[r2SCAN+rVV10] α-cristobalite SiO2(101) with 4.9 single silanols per nm², reaction O-Mg(C5H5)* + H2 → O-MgH* + CpH (co-reactant's ligand exchange; following O-H* + MgCp2 → O-Mg(C5H5)* + CpH; the grafted Mg is bonded to one O and one OH of the surface), 1.63 nm² cell: highest occupied orbital energy E_HOMO of the reacted slab (vacuum level at zero, any gaseous product desorbed) = -6.91 eV, E_LUMO of the reacted slab vs. vacuum (any gas-phase product removed) = -1.66 eV, μ_after − μ_before for the surface in this step (per cell, outward component, without any gaseous product) = -0.05 e Å